Ra2HfSe2S2 (space group I4/mmm) / r²SCAN+rVV10 / hole mass (in the ab plane): 3.0 m_e / hole mass (along c): 0.42 m_e